PBE0-D3(BJ)//ωB97X-D3(BJ) run on reactant complex of the gas-phase protolysis SiH3N(CH3)2 + HCOOH → SiH2(N(CH3)2)(OCHO) + H2, singlet spin state (remark: not checked against measurements) finished: H − H(separated reactants) at 298 K = -39.3 kJ mol⁻¹
transition-state theory on r2SCAN+rVV10 run on bare CoSi2(111) slab with a Si-Co-Si top trilayer, (dimethylamino)trimethylsilane adsorbed, cell footprint 1.10 nm² (remark: not checked against measurements) finished: Arrhenius Ea for molecular desorption at 250 °C = 0.98 eV, log10 of the attempt frequency for molecular desorption in s⁻¹ at 250 °C = 19.1, common logarithm of k_des in s⁻¹ for the molecularly adsorbed species leaving intact at 150 °C = 7.3, common logarithm of k_des in s⁻¹ for the molecularly adsorbed species leaving intact at 250 °C = 9.6, common logarithm of k_des in s⁻¹ for the molecularly adsorbed species leaving intact at 350 °C = 11.1, common logarithm of k_des in s⁻¹ for the molecularly adsorbed species leaving intact at 450 °C = 12.2
PBEsol on HSE06 geometries run on monoclinic zirconium(IV) oxide in P21/c, no. 14, missing Zr atom (v_Zr), charge -3, spin 1/2, about C1 symmetry, nucleus: Zr with 7 O at 2.06 to 2.28 Å, 4.08 Å from the atom with the most spin (remark: this charge is never the stable one) finished: quadrupole interaction constant eQV_zz/h for zirconium-91 = -22.4 MHz, Voronoi atomic spin population ρ = 0.009 electrons
PBE0-D3(BJ) run on gaseous AuCl(NCMe), NCMe: acetonitrile finished: d_Au-Cl (central atom-ligand bond) = 2.217 Å, d_Au-N (central atom-ligand bond) = 1.959 Å, IAO charge on the central Au = 0.45 e, Bader charge of the central Au atom = 0.41 e
ωB97M-V//ωB97X-D3(BJ) run on gaseous Ru(CO)(PH3), name: carbonyl(phosphine)ruthenium (remark: a ground state's spin is unsure) finished: ground-state spin multiplicity (2S + 1) = 3
transition-state theory on rev-vdW-DF2//r2SCAN+rVV10 (no better than guessing on published processes) run on TiN(111), with a full layer of NH in the places of the next N versus amorphous HfO2 with 6.7 OH per nm², initial uptake of tetrakis(dimethylamido)hafnium after the inhibitor butanethiol (100 Pa; a layer with a one-molecule gap in each cell wherever it stays), precursor gas at 10 Pa (remark: this method missed its lab check on sticking probabilities; first steps on ideal surfaces, not a film's selectivity; one patch of a glass that a learned potential made; the limits are for a further step that takes 1 s or no time; this approach missed its lab check on selectivity; uptake on HfO2 is rough) finished: lower limit of log10 of the uptake rate on NH-covered TiN over that on HfO2 (150 °C) = -10.4, lower limit of log10 of the uptake rate on NH-covered TiN over that on HfO2 (250 °C) = -10.1, upper limit of log10 of the uptake rate on NH-covered TiN over that on HfO2 (150 °C) = -9.3, upper limit of log10 of the uptake rate on NH-covered TiN over that on HfO2 (250 °C) = -7.4
rev-vdW-DF2 run on the reaction CHCCHCCHCHO* + O* → CHCCHCCHCO* + OH* on Ru(0001) (remark: this method missed its lab check) finished: transition-state energy relative to the separately adsorbed reactants = 1.54 eV
harmonic transition-state theory on rev-vdW-DF2 run on CCHC(C)O* + O* -> CCC(C)O* + OH* on Mo (110) (remark: this method missed its lab check on barriers) finished: log10 k_fwd (s⁻¹ per site, unit coverages) at 200 °C = -7.9, log10 k_fwd (s⁻¹ per site, unit coverages) at 300 °C = -4.2, log10 k_fwd (s⁻¹ per site, unit coverages) at 400 °C = -1.7, log10 of the reverse rate constant in s⁻¹ at 300 °C, per site at unit coverages = 5.8
rev-vdW-DF2//r2SCAN+rVV10 run on bare W(110), reaction HfCl4 → HfCl3* + Cl* at a full inhibitor layer of tris(dimethylamino)(methyl)silane (bound by SiMe(NMe2)3 → SiC5H15N2* + C2H6N*; 1.3 per nm²), less one molecule per cell,, 1.48 nm² cell (remark: not checked against measurements) finished: energy of the transition state with respect to the separated reactants = -2.53 eV, activation barrier from the adsorbed state = 0.34 eV, ΔE‡ shift of the TS level by the inhibitor (inhibited − uninhibited, best site on each) = 0.09 eV, reaction energy to the adsorbed products, relative to the separated reactants = -2.59 eV
r2SCAN-D4//ωB97X-D3(BJ) run on bond scission in a free RhBr(CO)2 molecule to form RhBr(CO) and CO (remark: not checked against measurements) finished: dissociation energy at 0 K = 2.24 eV
PBEsol + transition-state theory with r2SCAN vibrations run on Ni5Al3 in Cmmm, no. 65, 0.2 atomic percent excess aluminum, in the setting with a shorter than b (remark: the same calculation in r2SCAN missed its lab check on diffusion in compounds; a lower path may exist) finished: activation energy for net-transport (not tracer) diffusion of Al along the a axis at 300 °C = 3.04 eV, lg D of Al parallel to a at 100 °C, mass-transport diffusivity rather than tracer diffusivity, D in cm² s⁻¹ = -44.2, lg D of Al parallel to a at 300 °C, mass-transport diffusivity rather than tracer diffusivity, D in cm² s⁻¹ = -29.9, lg D of Al parallel to a at 400 °C, mass-transport diffusivity rather than tracer diffusivity, D in cm² s⁻¹ = -25.9
PBE0-D3(BJ)//ωB97X-D3(BJ) run on reaction GaCl2(NSi2H6)(g) + e⁻ → GaCl(NSi2H6)⁻(g) + Cl(g) (remark: not checked against measurements) finished: thermodynamic threshold energy at 0 K = 1.37 eV
PBEsol run on A-lanthanum sesquioxide, interstitial Sn diffusion, path: the lowest for long-range travel within one plane, charge +4 (remark: a rival form or path lies close; not checked against measurements) finished: migration volume (positive if pressure raises the barrier) = 11.0 Å³, ∂Em/∂ε_biax in the (001) plane, tensile strain positive = 36 meV/%, minimum strain derivative of the migration barrier over orientations, uniaxial stress along [100] (tensile strain positive) = -26 meV/%, maximum strain derivative of the migration barrier over orientations, uniaxial stress along [100] (tensile strain positive) = 26 meV/%
RPBE//rev-vdW-DF2 run on CH3 adsorbate layer on the Si termination of C49-TiSi2(021) (axis convention a < c < b), 1.36 nm² of surface per periodic cell (remark: not checked against measurements) finished: average adsorption energy per adsorbate at a coverage of 0.7 nm⁻² (negative if bound) = -2.16 eV, average adsorption energy per adsorbate at a coverage of 3.7 nm⁻² (negative if bound) = -2.02 eV, average adsorption energy per adsorbate at a coverage of 5.2 nm⁻² (negative if bound) = -1.97 eV, average adsorption energy per adsorbate at a coverage of 7.4 nm⁻² (negative if bound) = -1.89 eV, average adsorption energy per adsorbate at a coverage of 8.8 nm⁻² (negative if bound) = -1.69 eV
LAK run on B33 ZrNi in Cmcm, no. 63, r2SCAN-optimized geometry with lattice parameters a < c < b (remark: the lattice has imaginary phonons at 295 K in one or more functionals) finished: specific Sharvin conductance, (111) plane = 0.509 ×10¹⁵ S/m²
PBE0-D3(BJ)/SMD//B3LYP-D4 run on the aqueous cleavage of the Si-O bond of Si(OSiH3)(OH)2-OSiH3 (a cluster model of SiO2) by H3PO4, 3 further explicit waters, etchant at 1 mol/L, associative path (remark: this method missed its lab check; the change with temperature is unreliable) finished: log10 of the per-bond transition state theory rate in s⁻¹ at 80 °C in 1 M etchant = 1.6, log10 of the per-bond transition state theory rate in s⁻¹ at 160 °C in 1 M etchant = 1.4